{"compound": "disordered RuO2 layer on Ru(0001), with 3.8 OH per nm² (a model of ruthenium's native oxide)", "system": "HfCl4 adsorbed on a full inhibitor layer of bis(dimethylamino)dimethylsilane (bound by SiMe2(NMe2)2 + H* → SiC4H12N* + C2H7N; 1.9 per nm²), less one molecule per cell,, 1.57 nm² cell", "method": "rev-vdW-DF2//r²SCAN+rVV10", "remark": "not checked against measurements; its electronic state is in doubt; one patch of a glass that a learned potential made", "non-dissociative adsorption energy (negative if bound) [eV]": -1.74}
{"compound": "amorphous SiO2 with 4.1 OH groups per square nanometer and the Mo(CO)5 adsorbate left when Mo(CO)6 reacts and CO leaves", "system": "H2 adsorbed, 1.45 nm² surface unit cell", "method": "optB88-vdW//r²SCAN+rVV10", "remark": "not checked against measurements; one patch of a glass that a learned potential made; the slab has a lower form", "non-dissociative adsorption energy (negative if bound) [eV]": -0.10}
{"compound": "clean W(110)", "system": "H2O adsorbed on a full inhibitor layer of hexamethyldisilazane (bound by SiMe3(NHSiMe3) → Si2C6H18N* + ½ H2; 2.0 per nm²), 1.48 nm² surface unit cell", "method": "rev-vdW-DF2//r²SCAN+rVV10", "remark": "r2SCAN+rVV10 missed its lab check on layers' densities and losses; includes a rearrangement of the surface; some of the layer's molecules broke further as it was packed", "non-dissociative adsorption energy (negative if bound) [eV]": -0.57}
{"compound": "amorphous HfO2 with 6.7 F per nm²", "system": "RuO4 adsorbed, 1.19 nm² cell", "method": "rev-vdW-DF2//r²SCAN+rVV10", "remark": "not checked against measurements; one patch of a glass that a learned potential made; the slab has a lower form", "non-dissociative adsorption energy (negative if bound) [eV]": -0.76}
{"compound": "amorphous Ta2O5 surface bearing 4.7 OH groups per nm²", "system": "bis(acetylacetonato)dicarbonylruthenium adsorbed, 1.27 nm² surface unit cell", "method": "ωB97M-V//r²SCAN+rVV10", "remark": "not checked against measurements; crowded by its periodic images; one patch of a glass that a learned potential made; the slab has a lower form", "non-dissociative adsorption energy (negative if bound) [eV]": -1.80}
{"compound": "model native oxide of W: a-WO3, 4.1 OH nm⁻²", "system": "MoO2Br2 adsorbed, 1.46 nm² surface unit cell", "method": "HSE06-D3(BJ)//r²SCAN+rVV10", "remark": "not checked against measurements; one patch of a glass that a learned potential made", "non-dissociative adsorption energy (negative if bound) [eV]": -0.73}
{"compound": "amorphous Si3N4 with 4.3 NH2 and 4.3 NH per nm²", "system": "tetrakis(dimethylamido)hafnium adsorbed on a full inhibitor layer of benzotriazole (bound by benzotriazole + NH2* → C6H4N3* + NH3; 3.4 per nm²), 1.16 nm² cell", "method": "ωB97M-V//r²SCAN+rVV10", "remark": "not checked against measurements; one patch of a glass that a learned potential made; the slab has a lower form", "non-dissociative adsorption energy (negative if bound) [eV]": -0.85}
{"compound": "H-terminated Si(100)-(2×1), one H per surface dimer atom", "system": "RuO4 adsorbed, 1.18 nm² surface unit cell", "method": "r²SCAN+rVV10", "remark": "not checked against measurements; a lower, reacted state exists; an electron probably moves on adsorption", "non-dissociative adsorption energy (negative if bound) [eV]": -0.35}
{"compound": "clean Mo(110)", "system": "MoO2Cl2 adsorbed on a full inhibitor layer of CF3COOH (bound by CF3COOH → C2OF3* + O* + ½ H2; 3.9 per nm²), 1.54 nm² surface unit cell", "method": "r²SCAN+rVV10", "remark": "not checked against measurements", "non-dissociative adsorption energy (negative if bound) [eV]": -1.93}
{"compound": "bare TiN(100) slab", "system": "(1-ethyl-1,4-cyclohexadiene)(ethylbenzene)ruthenium adsorbed on a full inhibitor layer of ethanol (bound by EtOH → C2H5O* + ½ H2; 6.7 per nm²), less one molecule per cell,, 1.78 nm² surface unit cell", "method": "rev-vdW-DF2//r²SCAN+rVV10", "remark": "not checked against measurements; its electronic state is in doubt", "non-dissociative adsorption energy (negative if bound) [eV]": -0.66}
{"compound": "bare Cu(111)", "system": "RuO4 adsorbed, 0.88 nm² cell", "method": "r²SCAN+rVV10", "non-dissociative adsorption energy (negative if bound) [eV]": -3.62}
{"compound": "bare Ru(0001)", "system": "HfCl4 adsorbed on a full inhibitor layer of trimethoxy(propyl)silane (bound by Si(nPr)(OMe)3 → SiC6H15O3* + ½ H2; 1.9 per nm²), less one molecule per cell,, 1.57 nm² cell", "method": "optB88-vdW//r²SCAN+rVV10", "remark": "not checked against measurements", "non-dissociative adsorption energy (negative if bound) [eV]": -2.84}
{"compound": "amorphous MoO3 slab with a surface OH density of 4.1 per nm², modeling the native oxide on molybdenum", "system": "HfI4 adsorbed, 1.46 nm² surface unit cell", "method": "HSE06-D3(BJ)//r²SCAN+rVV10", "remark": "not checked against measurements; includes a rearrangement of the surface; one patch of a glass that a learned potential made", "non-dissociative adsorption energy (negative if bound) [eV]": -1.45}
{"compound": "hydroxylated m-ZrO2(-111) slab carrying 4.5 bridging OH per nm²", "system": "MoO2Cl2 adsorbed on a full inhibitor layer of acetylacetone (enol) (bound by Hacac + OH* → C5H7O2* + H2O; 3.0 per nm²), 1.33 nm² surface unit cell", "method": "ωB97M-V//r²SCAN+rVV10", "remark": "not checked against measurements", "non-dissociative adsorption energy (negative if bound) [eV]": -0.94}
{"compound": "amorphous Al2O3 surface bearing 7.2 OH groups per nm²", "system": "MoO2Cl2 adsorbed on a full inhibitor layer of ethanol (bound by EtOH + OH* → C2H5O* + H2O; 5.4 per nm²), 1.11 nm² surface unit cell", "method": "optB88-vdW//r²SCAN+rVV10", "remark": "not checked against measurements; one patch of a glass that a learned potential made; the slab has a lower form", "non-dissociative adsorption energy (negative if bound) [eV]": -0.91}
{"compound": "amorphous TiO2 with 4.1 OH per nm², carrying the product of O-H* + MoF6 → O-MoF5* + HF (with that O pulled off the surface in the product's settled form)", "system": "H2 adsorbed, 1.46 nm² surface unit cell", "method": "rev-vdW-DF2//r²SCAN+rVV10", "remark": "not checked against measurements; one patch of a glass that a learned potential made; the precursor's own reaction is doubtful; the reference surface relaxed to a lower form", "non-dissociative adsorption energy (negative if bound) [eV]": -0.02}